Calculated properties

RPBE//rev-vdW-DF2 gives the reaction Ru(Me-amd)2(CO)2* → Ru(Me-amd)(CO)2* + Me-amd* on Ru(10-15) precovered with 11.8 H per nm² (1.69 nm² cell, Me-amd: N,N'-dimethylacetamidinate) (remark: the barrier may be far too high, as the path may not begin at the reactant's lowest pose; the saddle has no imaginary mode on a rigid slab; any barrier to entering the layer is left out) an Ea,app (from the gas-phase reactant) of 0.46 eV.